## trigonal ZrHf4Se8Te2 [P3m1], neutral point defect V_Hf (site 2 of 4), 45-atom cell
r2SCAN+D3(BJ) results
density of states within about 0.4 eV of the Fermi energy: 0.138 states/eV per atom

## tetragonal Pd6NbSc [P4/mmm], point defect Au_Pd (next to 4 Nb and 8 Pd), 1 in 24
N12 results
density of states within about 0.4 eV of the Fermi energy: 0.625 states/eV per atom

## Li2RuSnO6 [Pnn2]
PBEsol results
density of states within about 0.4 eV of the Fermi energy: 0.360 states/eV per atom
spin polarisation in the vicinity of the Fermi level: 47.44 %
GH: 45.97 GPa
Hill-averaged Young's modulus: 119.2 GPa
maximum local spin moment: 1.027 Bohr magnetons
isotropic Poisson ratio (VRH): 0.296

## monoclinic Pt3SSe3Te2 [Cm], neutral point defect Te_Se (site 1 of 3), 27-atom cell
rVV10 results
density of states within about 0.4 eV of the Fermi energy: 0.315 states/eV per atom

## tetragonal Sn3AgPd12 [P4/mmm], point defect Sb_Sn (site 1 of 2), 1 in 6
r2SCAN results
density of states within about 0.4 eV of the Fermi energy: 0.627 states/eV per atom

## monoclinic TiNb2C3 [C2/m]
optPBE-vdW results
density of states within about 0.4 eV of the Fermi energy: 0.347 states/eV per atom

## CaCuSb [P63/mmc], Sr substituting for Ca, 1 in 8
LDA results
density of states within about 0.4 eV of the Fermi energy: 0.132 states/eV per atom

## Sc2RhGa8 [Cmmm], neutral Ga vacancy (site 3 of 3), 33-atom cell
HSE06 results
density of states within about 0.4 eV of the Fermi energy: 0.286 states/eV per atom

## tetragonal SnSc8Sb5 [I-4], neutral point defect N_i, 28-atom cell
HSE06 results
density of states within about 0.4 eV of the Fermi energy: 0.694 states/eV per atom

## tetragonal AlNiCo [I41md]
SCAN results
density of states within about 0.4 eV of the Fermi energy: 0.518 states/eV per atom
spin polarisation in the vicinity of the Fermi level: -13.51 %
maximum local spin moment: 1.694 Bohr magnetons

## orthorhombic BiSc4Se3 [Pmmm], neutral point defect Sc_Bi, 32-atom cell
r2SCAN results
density of states within about 0.4 eV of the Fermi energy: 0.648 states/eV per atom

## SnSi3C [Cm]
r2SCAN-L results
density of states within about 0.4 eV of the Fermi energy: 0.260 states/eV per atom

## triclinic Ga3Ni2Ca3 [P-1], neutral point defect Ga_Ni, 32-atom cell
vdW-DF2 results
density of states within about 0.4 eV of the Fermi energy: 0.545 states/eV per atom

## hexagonal AlW2Ti2C3 [P63mc]
HSE06 results
density of states within about 0.4 eV of the Fermi energy: 0.211 states/eV per atom
GH: 180.1 GPa
Hill-averaged Young's modulus: 434.2 GPa
C11: 506.9 GPa
C12: 126.5 GPa
C13: 136.7 GPa

## rhombohedral Ir2Nb3Ti3 [R32], neutral point defect Ir_Ti, 32-atom cell
r2SCAN results
density of states within about 0.4 eV of the Fermi energy: 0.756 states/eV per atom

## monoclinic GaRu4Ta2Zr [C2/m]
r2SCAN+rVV10 results
density of states within about 0.4 eV of the Fermi energy: 0.579 states/eV per atom

## Hf2Ni2Sn [P42/mnm], (100) surface, 14.0 Å film
r2SCAN+rVV10 results
density of states within about 0.4 eV of the Fermi energy: 0.557 states/eV per atom

## Ba6Ga5O [R-3c], neutral Ga vacancy (4-fold site), 24-atom cell
r2SCAN results
remark: doubtful: the average over energy may be far from the value at the Fermi level itself, and can even change the other way
density of states within about 0.4 eV of the Fermi energy: 0.560 states/eV per atom

## rhombohedral InRh3Mg3 [R-3m], neutral point defect In_i, 28-atom cell
SCAN+rVV10 results
density of states within about 0.4 eV of the Fermi energy: 0.258 states/eV per atom

## tetragonal Pd5ScTe [P4/mmm], point defect I_Te, 1 in 4
PBEsol results
density of states within about 0.4 eV of the Fermi energy: 0.408 states/eV per atom

## hexagonal Zr2HfN3 [P-6m2], neutral point defect Zr_Hf, 48-atom cell
mBEEF results
density of states within about 0.4 eV of the Fermi energy: 0.239 states/eV per atom

## trigonal SnAuAs [P3m1]
HSE06 results
density of states within about 0.4 eV of the Fermi energy: 0.405 states/eV per atom

## Sn2Si6C7Ge [Cm], neutral Ge-on-Sn antisite (site 1 of 2), 32-atom cell
OFR2 results
density of states within about 0.4 eV of the Fermi energy: 0.069 states/eV per atom

## hexagonal MoHfN2 [P-6m2], neutral point defect Hf_i, 32-atom cell
PBEsol results
density of states within about 0.4 eV of the Fermi energy: 0.391 states/eV per atom